An O atom (bonded to 2 In, 1 Ga and 1 Zn; to 1 In, 1 Ga and 1 Zn without the defect; 3.18 Å from the defect) at an O vacancy (charge 0; the missing O was bonded to 2 In and 2 Zn; nearest metals Zn at 1.6 Å, Zn at 1.9 Å, In at 2.1 Å, In at 2.5 Å and Ga at 3.4 Å) in amorphous In-Ga-Zn oxide (In:Ga:Zn = 2:1:1) was studied in r2SCAN meta-GGA (remark: such values missed their lab check; a learned potential made the glass), where its ¹⁷O NMR quadrupolar coupling parameter C_Q equals -3.11 MHz and its EFG asymmetry parameter η equals 0.73.
An O atom (bonded to 4 Zn; 2.43 Å from the defect) at an O vacancy (charge +2; the missing O was bonded to 1 In, 1 Ga and 2 Zn; nearest metals Zn at 1.8 Å, In at 2.3 Å, Zn at 2.5 Å, Zn at 3.0 Å and Ga at 3.1 Å) in non-crystalline In–Ga–Zn oxide with [In]:[Ga]:[Zn] = 1:1:2 was studied in r2SCAN meta-GGA (remark: such values missed their lab check; a learned potential made the glass; includes a lasting rearrangement of the glass), where its ¹⁷O NMR quadrupolar coupling parameter C_Q equals 2.78 MHz and its EFG asymmetry parameter η equals 0.76.
Within LAK on r2SCAN geometries, an O atom (bonded to 3 In at 2.23 to 2.25 Å) in amorphous In2O3 (defect-free, quenched sample 4) (remark: such values missed their lab check; a learned potential made the glass) is found to have a ¹⁷O NMR quadrupolar coupling parameter C_Q of 2.72 MHz.
An O atom (bonded to 1 In, 1 Ga and 1 Zn; 3.00 Å from the defect) at an O vacancy (charge +2; the missing O was bonded to 2 In and 1 Ga; nearest metals In at 2.5 Å, In at 2.6 Å, Ga at 2.6 Å, Ga at 3.2 Å and Zn at 3.2 Å) in amorphous phase of InGaZnO$_{4}$ (3 K/ps quench) was studied in r2SCAN meta-GGA (remark: such values missed their lab check; a learned potential made the glass), where its ¹⁷O NMR quadrupolar coupling parameter C_Q equals 6.17 MHz and its EFG asymmetry parameter η equals 0.43.
An O atom (bonded to 4 In at 2.09 to 2.28 Å) in amorphous In-Ga-Zn oxide (In:Ga:Zn = 4:2:3) (defect-free, quenched sample 5) was studied in LAK on r2SCAN geometries (remark: such values missed their lab check; a learned potential made the glass), where its ¹⁷O NMR quadrupolar coupling parameter C_Q equals -2.42 MHz.
Within LAK on r2SCAN geometries, an O atom (bonded to 1 Ga and 2 Zn at 1.82 to 1.96 Å) in non-crystalline In–Ga–Zn oxide with [In]:[Ga]:[Zn] = 2:1:2 (sample 2, generated by quenching, no defect introduced) (remark: such values missed their lab check; a learned potential made the glass) is found to have a ¹⁷O NMR quadrupolar coupling parameter C_Q of -3.51 MHz.
Within LAK on r2SCAN geometries, an O atom (bonded to 1 In, 1 Ga and 2 Zn; 3.62 Å from the defect) at an O vacancy holding one H (charge -1; as H on metal; the missing O was bonded to 2 Ga and 1 Zn; nearest metals Ga at 1.8 Å, Zn at 2.0 Å, Ga at 2.4 Å, Zn at 2.5 Å and Zn at 3.1 Å) in non-crystalline In–Ga–Zn oxide with [In]:[Ga]:[Zn] = 1:3:6 (remark: such values missed their lab check; a learned potential made the glass; it may ionize in a larger cell; metals trap two of the electrons, and in HSE06 such forms are almost never as stable as charge +1) is found to have a ¹⁷O NMR quadrupolar coupling parameter C_Q of -2.78 MHz.
Within LAK on r2SCAN geometries, an O atom (bonded to 1 In, 1 Ga and 2 Zn; 2.67 Å from the defect) at interstitial H (charge -1; as a hydroxyl; nearest metals Ga at 2.4 Å, In at 2.4 Å, In at 2.7 Å, Ga at 2.9 Å and In at 2.9 Å) in non-crystalline In–Ga–Zn oxide with [In]:[Ga]:[Zn] = 5:1:3 (remark: such values missed their lab check; a learned potential made the glass; the structure isn't a minimum in HSE06; metals trap two of the electrons, and in HSE06 such forms are almost never as stable as charge +1; includes a lasting rearrangement of the glass) is found to have a ¹⁷O NMR quadrupolar coupling parameter C_Q of 2.91 MHz.
An O atom (bonded to 3 Ga; 3.10 Å from the defect) at an O vacancy (charge +2; the missing O was bonded to 2 Ga and 1 Zn; nearest metals Zn at 2.7 Å, Ga at 2.7 Å, Ga at 3.1 Å, Zn at 3.7 Å and Ga at 3.8 Å) in amorphous Ga-Zn oxide (Ga:Zn = 1:1) was studied in LAK on r2SCAN geometries (remark: such values missed their lab check; a learned potential made the glass; the sign means little, as η is near 1), where its ¹⁷O NMR quadrupolar coupling parameter C_Q equals -6.18 MHz.
Within LAK on r2SCAN geometries, an O atom (bonded to 1 In and 3 Zn; 2.99 Å from the defect) at an O vacancy holding one H (charge -1; as H on metal; the missing O was bonded to 2 In and 1 Ga; nearest metals Ga at 1.8 Å, In at 1.8 Å, In at 2.0 Å, Ga at 3.2 Å and Ga at 3.2 Å) in non-crystalline In–Ga–Zn oxide with [In]:[Ga]:[Zn] = 1:3:2 (remark: such values missed their lab check; a learned potential made the glass; it may ionize in a larger cell; metals trap two of the electrons, and in HSE06 such forms are almost never as stable as charge +1) is found to have a ¹⁷O NMR quadrupolar coupling parameter C_Q of -2.34 MHz.
Within LAK on r2SCAN geometries, an O atom (bonded to 2 In and 2 Ga; 2.49 Å from the defect) at interstitial H (charge -1; as a hydroxyl; nearest metals Ga at 2.3 Å, Ga at 2.5 Å, In at 2.7 Å, Ga at 2.9 Å and In at 3.1 Å) in amorphous In-Ga-O with In:Ga = 1:2 (remark: such values missed their lab check; a learned potential made the glass; metals trap two of the electrons, and in HSE06 such forms are almost never as stable as charge +1) is found to have a ¹⁷O NMR quadrupolar coupling parameter C_Q of 3.34 MHz.
An O atom (bonded to 1 In and 3 Zn; 3.86 Å from the defect) at interstitial H (charge +1; as a hydroxyl; nearest metals Zn at 2.5 Å, Zn at 2.5 Å, Zn at 2.5 Å, Zn at 2.6 Å and Zn at 2.7 Å) in amorphous In-Zn oxide (In:Zn = 1:3) was studied in LAK on r2SCAN geometries (remark: such values missed their lab check; a learned potential made the glass), where its ¹⁷O NMR quadrupolar coupling parameter C_Q equals -1.53 MHz.